{"compound": "ZrSnSe₄", "system": "two-dimensional crystal, biaxially strained in plane by -1%", "method": "DFT (LDA)", "remark": "doubtful", "electron work function [eV]": 6.10}
{"compound": "ZrSnS₂Se₂", "system": "two-dimensional crystal, biaxially strained in plane by +0.5%", "method": "DFT-PBEsol", "remark": "doubtful", "electron work function [eV]": 6.11}
{"compound": "ZnIn2Se4", "system": "sheet, on the lattice of ZnIn2S4", "method": "DFT-PBEsol", "remark": "doubtful", "electron work function [eV]": 6.08}
{"compound": "TiSnSSe3", "system": "sheet", "method": "DFT (r2SCAN)", "remark": "doubtful", "electron work function [eV]": 6.05}
{"compound": "Nb2S3Te", "system": "sheet", "method": "WC", "remark": "doubtful", "electron work function [eV]": 5.70}
{"compound": "niobium(IV) sulfide", "system": "two-dimensional crystal, uniaxially strained in-plane by +2%, normal to a shortest lattice vector, remaining dimensions unchanged", "method": "DFT (r2SCAN)", "electron work function [eV]": 5.42}
{"compound": "TaMoS₂Se₂", "system": "two-dimensional crystal, +4% uniaxial strain along the shortest lattice vector, other dimensions fixed", "method": "r2SCAN+rVV10", "remark": "doubtful", "electron work function [eV]": 6.03}
{"compound": "WReSeS3", "system": "sheet", "method": "DFT (LDA)", "remark": "doubtful", "electron work function [eV]": 4.39}
{"compound": "ordered GeS₀.₅Se₁.₅", "system": "two-dimensional crystal", "method": "DFT (LDA)", "remark": "doubtful", "electron work function [eV]": 6.04}
{"compound": "PdNb₂Te₆", "system": "two-dimensional crystal", "method": "rev-vdW-DF2", "electron work function [eV]": 4.68}
{"compound": "GeBi₂Se₄", "system": "two-dimensional crystal", "method": "rev-vdW-DF2", "remark": "doubtful", "electron work function [eV]": 5.02}
{"compound": "Sn₂NbS₆", "system": "two-dimensional crystal", "method": "MS0", "electron work function [eV]": 5.73}
{"compound": "FeCoPI", "system": "sheet", "method": "DFT-PBEsol", "remark": "doubtful", "electron work function [eV]": 3.06}
{"compound": "GeSeTe", "system": "two-dimensional crystal, biaxially strained in plane by +1%", "method": "hybrid DFT (HSE06)", "electron work function [eV]": 5.51}
{"compound": "TiReSe₄", "system": "two-dimensional crystal", "method": "rev-vdW-DF2", "electron work function [eV]": 5.33}
{"compound": "Sn4Se3Te5", "system": "sheet", "method": "DFT (LDA)", "remark": "doubtful", "electron work function [eV]": 5.65}
{"compound": "WMo₂ReS₈", "system": "two-dimensional crystal", "method": "DFT-PBEsol", "electron work function [eV]": 4.07}
{"compound": "MgSi12", "system": "sheet", "method": "DFT (r2SCAN)", "electron work function [eV]": 4.57}
{"compound": "iron dichloride", "system": "two-dimensional crystal", "method": "DFT (LDA)", "electron work function [eV]": 5.65}
{"compound": "SnGeBi₄Se₈", "system": "two-dimensional crystal", "method": "rev-vdW-DF2", "remark": "doubtful", "electron work function [eV]": 5.79}
{"compound": "MoReSe₄", "system": "two-dimensional crystal, uniaxial Δa/a_0 = +1%, with a the shortest lattice vector", "method": "DFT-PBEsol", "electron work function [eV]": 4.32}
{"compound": "TaTiS₂Se₂", "system": "two-dimensional crystal", "method": "DFT-PBEsol", "remark": "doubtful", "electron work function [eV]": 5.73}
{"compound": "VCl3", "system": "sheet, on the lattice of TiCl3", "method": "DFT (r2SCAN)", "electron work function [eV]": 6.51}
{"compound": "TaWS2Se2", "system": "sheet", "method": "DFT-PBEsol", "remark": "doubtful", "electron work function [eV]": 5.75}
{"compound": "Hg₃Ga₃Se₄Te₂", "system": "two-dimensional crystal", "method": "PBEsol+D3(BJ)", "remark": "doubtful", "electron work function [eV]": 4.98}
{"compound": "NbSeTe", "system": "sheet", "method": "DFT-PBEsol", "remark": "doubtful", "electron work function [eV]": 5.08}
{"compound": "PdNb2Se6", "system": "sheet", "method": "DFT-PBEsol", "electron work function [eV]": 5.21}
{"compound": "NbMoS4", "system": "sheet, +4% biaxial strain in its plane", "method": "r2SCAN+rVV10", "electron work function [eV]": 6.29}
{"compound": "molybdenum(IV) telluride", "system": "two-dimensional crystal", "method": "hybrid DFT (HSE06)", "electron work function [eV]": 4.68}
{"compound": "Na₃Ga₃Se₄Te₂", "system": "two-dimensional crystal", "method": "PBEsol+D3(BJ)", "remark": "doubtful", "electron work function [eV]": 5.40}
{"compound": "ordered HfSe₀.₇₅Te₁.₂₅", "system": "two-dimensional crystal", "method": "DFT (LDA)", "electron work function [eV]": 5.01}
{"compound": "vanadium tribromide", "system": "two-dimensional crystal, at the lattice parameters of VCl₃", "method": "DFT-PBEsol", "electron work function [eV]": 5.21}